First-principles data

Heusler MnCo2Si, +4.5% biaxial strain in the (110) plane, other dimensions held
functional: SCAN
computed VBM–CBM gap: 0.00 eV
measured: unstrained MnCo2Si (full-Heusler, Fm-3m): band gap = 0 eV (metallic, no gap)

ScZn3GaO6 [R3m, no. 160]
functional: DSH
computed VBM–CBM gap: 4.74 eV

β-tungsten disilicide, -0.8% uniaxial strain along [11-20]
functional: HSE06 hybrid DFT
computed VBM–CBM gap: 0.40 eV
measured: WSi2 (hexagonal, P6222): band gap = 0.4 eV (film, from temperature dependence of resistivity, resistivity versus temperature)

InGa2Al2N5 [R3m]
functional: HSE06 hybrid DFT
computed VBM–CBM gap: 2.15 eV